1. Y2Ir2Al in Immm: DFT (r2SCAN) plasma frequency 3.49 eV, rms Fermi velocity 4.60 ×10⁵ m/s, resistivity times mean free path 20.7 ×10⁻¹⁶ Ω m², lowest plasma frequency 2.37 eV, highest plasma frequency 4.87 eV, resistivity times mean free path along best axis 12.2 ×10⁻¹⁶ Ω m²
2. C12H16F4O4 in P-1: r2SCAN+rVV10 elastic constant (C45) 2.2 GPa, elastic constant (C46) -0.7 GPa, elastic constant (C56) 0.2 GPa
3. ZnGeF4 in C2/c: r2SCAN+rVV10 nearest neighbours (Zn–F) 1.90 Å, nearest neighbours (Ge–F) 1.97 Å
4. FrKAuSb in P21/m: r2SCAN+rVV10 formation energy -0.58 eV/atom